Simulation summary

crystal & symmetry & functional & result & experiment \\
\hline
TaMgLi3O5 & Cm, monoclinic & r2SCAN meta-GGA & density 5.44 g/cm3; energy relative to the most stable decomposition products 14 meV per atom; atomization energy per atom 5.61 eV atom⁻¹ & - \\
SrZnGeO4 & I-4 & DFT (PBEsol) & density 4.83 g/cm3 & - \\
ZrSrAs & I4/mmm, tetragonal & r2SCAN+rVV10 & density 5.46 g/cm3; energy relative to the most stable decomposition products 159 meV per atom; atomization energy per atom 4.64 eV atom⁻¹; density of states at the Fermi energy 0.76 per eV per atom & - \\
AlB2P3O12 & C2, monoclinic & r2SCAN meta-GGA & density 2.94 g/cm3; energy relative to the most stable decomposition products 30 meV per atom; atomization energy per atom 5.92 eV atom⁻¹ & - \\
AgNaTe & Pnma, orthorhombic & r2SCAN meta-GGA & density 5.67 g/cm3; energy relative to the most stable decomposition products -29 meV per atom; atomization energy per atom 2.73 eV atom⁻¹ & - \\
UO2F2 & R-3m, rhombohedral & r2SCAN meta-GGA & density 6.15 g/cm3; energy relative to the most stable decomposition products -103 meV per atom; atomization energy per atom 6.05 eV atom⁻¹ & density = 6.37 g/cm³ (calculated from X-ray cell, X-ray diffraction) \\
TlTcO4 & I41/a & r2SCAN+rVV10 & density 5.90 g/cm3; energy relative to the most stable decomposition products -125 meV per atom; atomization energy per atom 4.87 eV atom⁻¹ & - \\
Na3SbSe3 & P213, cubic & r2SCAN+rVV10 & density 4.00 g/cm3; energy relative to the most stable decomposition products -21 meV per atom; atomization energy per atom 3.03 eV atom⁻¹ & - \\
CuCoK2H6 & I4/mmm, tetragonal & r2SCAN meta-GGA & density 3.12 g/cm3; energy relative to the most stable decomposition products 135 meV per atom; atomization energy per atom 2.52 eV atom⁻¹ & - \\
TiNa4S4 & Pnma, orthorhombic & r2SCAN+rVV10 & density 2.20 g/cm3; energy relative to the most stable decomposition products 18 meV per atom; atomization energy per atom 3.85 eV atom⁻¹ & - \\
AuBaSF & Cmme, orthorhombic & r2SCAN+rVV10 & density 7.34 g/cm3; energy relative to the most stable decomposition products -41 meV per atom; atomization energy per atom 4.79 eV atom⁻¹ & - \\
CdUO4 & R-3m & r2SCAN+D4 & density 9.18 g/cm3; energy relative to the most stable decomposition products 6 meV per atom & - \\